Simulation summary

formula	case	functional	remark	zinc-67 quadrupolar coupling C_Q [MHz]
amorphous InGaZnO4 (cooled at 270 K/ps)	Zn atom (bonded to 3 O; to 4 O without the defect; 1.69 Å from the defect) at an O vacancy (charge 0; the missing O was bonded to 2 In and 1 Zn; nearest metals Zn at 1.7 Å, In at 1.9 Å, In at 2.4 Å, Zn at 2.9 Å and Zn at 3.1 Å)	LAK on r²SCAN geometries	such values missed their lab check; a learned potential made the glass	-13.1